Calculated properties

SnHgCu2Te3S in No. 8 by r²SCAN+rVV10 → net magnetization 0.00 μB/atom
Mn2CrSbO6 in P21/c by r²SCAN+U → net magnetization 0.00 μB/atom
KCaAgSnO4 in P21/c by r²SCAN+rVV10 → B0 101 GPa
InNaGeSe4 in No. 62 by r²SCAN+rVV10 → B0 30 GPa
Ge4Te3Se in R3m, (10-11) surface by r²SCAN+rVV10 → surface energy per unit area 0.35 J m⁻²
KY4Th3As6Te2 in P63/mmc by r2SCAN meta-GGA → volume 28.0 Å³ per atom
Ru3Co in No. 194, (20-21) face by r2SCAN meta-GGA → vacuum work function 4.95 eV
TiS3 in No. 11, (100) face by r²SCAN+rVV10 → surface energy per unit area 0.35 J m⁻²
YB2C2 in No. 55 by r2SCAN meta-GGA → enthalpy of formation -0.50 eV/atom
CaGaB3O7 in Cmme by HSE06 hybrid DFT → computed band gap 6.76 eV
Zn4Ge5P6Te in F-43m by HSE06 hybrid DFT → computed Eg (direct) 0.57 eV
orthorhombic perovskite YLaO3 by r2SCAN meta-GGA → crystal density 6.00 g/cm³, energy above the lowest-energy combination of other phases 16 meV atom⁻¹, cohesion energy 7.07 eV/atom